Computed values

crystal; space group; functional; remark; result
cubic MgTiPtZn; F-43m, no. 216; PET-OMat-S (machine-learned potential); -; "arithmetic mean of the Voigt and Reuss shear moduli 48.16 GPa; E_VRH 127.5 GPa; c11 150.8 GPa; c12 105.1 GPa; c44 78.96 GPa; ν_VRH 0.323"
trigonal Pt₂ZnGa₂; P-3m1, no. 164; PET-OMat-S (machine-learned potential); -; "arithmetic mean of the Voigt and Reuss shear moduli 45.10 GPa; E_VRH 121.3 GPa; c11 181.3 GPa; c12 90.90 GPa; c13 106.2 GPa; c33 210.3 GPa"
trigonal ordered Mg₁.₅Zn₀.₅PtSi; P3m1, no. 156; PET-OMat-S (machine-learned potential); -; "arithmetic mean of the Voigt and Reuss shear moduli 57.77 GPa; E_VRH 146.2 GPa; c11 223.0 GPa; c12 104.8 GPa; c13 39.14 GPa; c33 158.8 GPa"
Ga2AlAsSb2; P3m1; PBEsol; -; "arithmetic mean of the Voigt and Reuss shear moduli 31.59 GPa; E_VRH 79.78 GPa; c11 101.5 GPa; c12 35.20 GPa; c13 29.52 GPa; c33 112.8 GPa"
cubic Cu₆MgAl; Fm-3m, no. 225; PET-OMat-S (machine-learned potential); -; "arithmetic mean of the Voigt and Reuss shear moduli 47.79 GPa; E_VRH 127.3 GPa; c11 154.4 GPa; c12 111.7 GPa; c44 81.27 GPa; ν_VRH 0.332"
monoclinic AgInSTe; Cc, no. 9; PBEsol; -; "arithmetic mean of the Voigt and Reuss shear moduli 15.25 GPa; E_VRH 41.64 GPa; ν_VRH 0.365; isotropic aggregate VP 3.564 km/s; isotropic aggregate VS 1.641 km/s"
trigonal SrCuO₆I; P312, no. 149; SevenNet-0+D3(BJ) (machine-learned potential); -; "arithmetic mean of the Voigt and Reuss shear moduli 33.10 GPa; E_VRH 87.93 GPa; c11 149.7 GPa; c12 79.85 GPa; c13 53.96 GPa; c33 110.9 GPa"
tetragonal HfPdCu; I4mm, no. 107; PET-MAD-S 1.6 (machine-learned potential); -; "arithmetic mean of the Voigt and Reuss shear moduli 54.19 GPa; E_VRH 143.0 GPa; c11 164.9 GPa; c12 113.2 GPa; c13 98.29 GPa; c33 251.0 GPa"
trigonal BaFe₂O₆; P-31m, no. 162; PET-OMat-S (machine-learned potential); not the ground state; "arithmetic mean of the Voigt and Reuss shear moduli 37.50 GPa; E_VRH 98.43 GPa; c11 161.5 GPa; c12 67.27 GPa; c13 54.22 GPa; c33 123.4 GPa"
rhombohedral Ti₂Co₃Al; R-3m, no. 166; PET-OMat-S (machine-learned potential); -; "arithmetic mean of the Voigt and Reuss shear moduli 84.17 GPa; E_VRH 217.0 GPa; c11 313.1 GPa; c12 88.75 GPa; c13 114.4 GPa; c33 279.6 GPa"
Na4ZnAs2; R-3m; PET-MAD-S 1.6 (machine-learned potential); -; "arithmetic mean of the Voigt and Reuss shear moduli 8.92 GPa; E_VRH 23.76 GPa; c11 45.87 GPa; c12 10.07 GPa; c13 9.83 GPa; c33 61.64 GPa"
hexagonal AlTiSiN; P6₃mc, no. 186; MACE-MPA-0 (machine-learned potential); doubtful: it relaxed to a cell whose proportions differ from the given one's by over 8%; "arithmetic mean of the Voigt and Reuss shear moduli 33.36 GPa; E_VRH 93.28 GPa; c11 240.1 GPa; c12 133.9 GPa; c13 91.39 GPa; c33 261.8 GPa"
tetragonal ordered ZnGe₀.₅Si₀.₅N₂; I-4, no. 82; PBEsol; -; "arithmetic mean of the Voigt and Reuss shear moduli 108.2 GPa; E_VRH 274.1 GPa; c11 286.7 GPa; c12 143.6 GPa; c13 156.9 GPa"
rhombohedral Zr₂Ta₃Ir; R-3m, no. 166; MACE-MPA-0 (machine-learned potential); -; "arithmetic mean of the Voigt and Reuss shear moduli 61.72 GPa; E_VRH 163.8 GPa; c11 232.3 GPa; c12 100.5 GPa; c13 126.2 GPa; c33 261.2 GPa"
tetragonal CaSc₂Au₃; P4/mmm, no. 123; PET-MAD-S 1.6 (machine-learned potential); -; "arithmetic mean of the Voigt and Reuss shear moduli 34.48 GPa; E_VRH 90.20 GPa; c11 115.0 GPa; c12 63.84 GPa; c13 53.68 GPa; c33 132.5 GPa"
monoclinic BiSbS₂Te; Cm, no. 8; LDA; -; "arithmetic mean of the Voigt and Reuss shear moduli 27.70 GPa; E_VRH 69.15 GPa; highest Γ-point phonon frequency of the simulation cell 245.4 cm-1; ν_VRH 0.248"